Computed values

[r2SCAN+rVV10] isolated slab with 6 metal-atom layers built from bulk P21/c HfO₂ in the (1̄11) orientation, bare, doped with 1 Nb for Hf and 1 N for O per 44 Å² cell, dopants in the outermost cation layer (remark: this method missed its lab check): segregation energy from the film's middle (negative if favorable) = -0.494 eV per Nb